formula, case, theory, remark, site-projected s spin magnetisation (PAW sphere) [electrons], p-orbital spin population in the atom's PAW sphere [electrons]
non-crystalline InGaZnO4, "O atom (neighbours Zn at 2.02 Å (which has 4 O), In at 2.10 Å (5 O), In at 2.14 Å (4 O), In at 2.21 Å (5 O); 2.66 Å from the defect) at an O vacancy (charge +1; the missing O was bonded to 3 In; nearest metals In at 1.9 Å, In at 2.0 Å, In at 2.2 Å, Zn at 3.1 Å and In at 3.2 Å)", r²SCAN, a learned potential made the glass; it may ionize in a larger cell; this form is never the stable one in HSE06, 0.009, 0.071